r²SCAN gives the (100) surface of potassium borohydride (KBH4) (P4_2/nmc, tetragonal) (7.0 Å film) an EA of 0.72 eV.

PBEsol gives a (100) film of AsBaFMg (about 11 Å thick (on the ordered crystal's own axes), with Bi for the outermost As) an EA of 2.85 eV.

HISS gives LaPSZn (11-20) (R-3m, rhombohedral) (8.6 Å film) an EA of 2.42 eV.

PBEsol gives the (11-20) surface of Sr2SbBr (R-3m) (4.7 Å film) an EA of 2.63 eV.

HISS gives the (010) surface of Ta3O7F (Cmmm) (16.0 Å film) an EA of 2.59 eV.

BLYP gives the (010) surface of barium strontium zinc phosphide (BaSrZnP2) (Cmc2_1, orthorhombic) (8.3 Å film) an EA of 0.62 eV.

PBEsol gives the (100) surface of RhAsP (P21/c) (10.9 Å film) an EA of 5.06 eV.

LDA gives a (110) film of lithium chloride (LiCl) (about 12 Å thick, with Cu for the outermost Li) an EA of 4.30 eV.

HSE06 gives the (010) surface of scandium indium nitride (Sc2InN3) (Pmmn, orthorhombic) (9.1 Å film) an EA of 2.18 eV.

r²SCAN predicts that the (010) surface of barium metavanadate (BaV2O6) (C2/m, monoclinic) (3.7 Å film) has an EA of 4.11 eV.

HSE06 predicts that FSeTl3 (010) (P2_1/m, monoclinic) (6.3 Å film) has an EA of 2.95 eV.

HSEsol predicts that a sheet of InSSb (C2/m, monoclinic) (2 layers) has an EA of 3.64 eV.

r2SCAN+D3(BJ)-ATM predicts that Te incorporated on the S sublattice (site 1 of 3) in a sheet of ordered HfPtS1.5Se2.5 (1 in 9) has an EA of 5.01 eV.

HSE06 gives the (100) surface of AgHg2BSe4 (I-4) (8.6 Å film) an EA of 4.00 eV.

r²SCAN predicts that the (100) surface of Cu2InAlTe4 (I-4) (15.2 Å film) has an EA of 3.71 eV.

LDA predicts that CGe2Si2 (010) (Cm, monoclinic) (7.2 Å film) has an EA of 4.91 eV.

SOGGA predicts that Na2PS4Tl (100) (I-42m, tetragonal) (14.1 Å film) has an EA of 3.17 eV.

r2SCAN+D4 gives CuFSSr (100) (P4/nmm, tetragonal) (5.8 Å film) an EA of 2.37 eV.

PBEsol gives a (10-10) film of MgCd3Zn2S6 (about 12 Å thick ({11-20} on the underlying hexagonal axes), with Te for the outermost S) an EA of 3.84 eV.

HSE06 gives the (010) surface of vanadium selenide (V2Se3) (P-1, triclinic) (13.2 Å film) (remark: not the ground state; doubtful: this k-mesh is coarse for a metal) an EA of 5.12 eV.

HISS gives FH4K5 (100) (Immm, orthorhombic) (5.9 Å film) an EA of 0.65 eV.

sX-LDA gives a sheet of rhodium gallium selenide (RhGaSe3) (P2_1/m, monoclinic) (1 layer) an EA of 4.73 eV.

rVV10 predicts that a sheet of scandium iodide (ScI3) (R-3, rhombohedral) (4 layers) has an EA of 4.32 eV.

HSEsol predicts that the (100) surface of barium strontium cadmium arsenide (BaSrCdAs2) (Cmc2_1, orthorhombic) (6.7 Å film) has an EA of 3.05 eV.

LDA gives the (010) surface of silver palladium fluoride (Ag2PdF4) (P2_1/c, monoclinic) (4.4 Å film) an EA of 5.65 eV.

LDA gives B2C2Ca (100) (I4/mcm, tetragonal) (8.0 Å film) an EA of 3.79 eV.

r2SCAN+rVV10 gives the (100) surface of cobalt tellurite (CoTeO3) (Pnma, orthorhombic) (12.0 Å film) (remark: not the ground state) an EA of 4.74 eV.

r²SCAN gives the (001) surface of TlFeBr3 (Pnma) (22.6 Å film) an EA of 3.88 eV.

r²SCAN gives Cu2HgS3SeSi (010) (Cm, monoclinic) (3.9 Å film) an EA of 4.73 eV.

PBEsol predicts that the (010) surface of germania (GeO2) (Pna2_1, orthorhombic) (14.3 Å film) has an EA of 5.76 eV.

HISS gives the (100) surface of NaSr3Sb2H (Immm) (4.7 Å film) an EA of 1.39 eV.

HSE06 predicts that a neutral S monovacancy (site 2 of 4) in a sheet of PtS4Se2Sn2 (27-atom cell) (remark: doubtful) has an EA of 4.56 eV.